Simulation summary

Task: estimate the PBEsol + non-self-consistent spin-orbit coupling on rescaled r²SCAN geometries result for a free-standing [100] NW (diameter 1.01 nm) of tantalum(IV) carbide (TaC) (space group Fm-3m) (32 atoms per unit cell, composition Ta16C16, T = 300 K, transport along the wire axis) (remark: not checked against measurements).
Answer: ballistic conductance 9.83 G₀, ballistic conductance per cross-sectional area 0.965 ×10¹⁵ S/m², ratio to the bulk's ballistic conductance per area 1.02 and ratio to the bulk's conductivity (at the same constant relaxation time) 0.664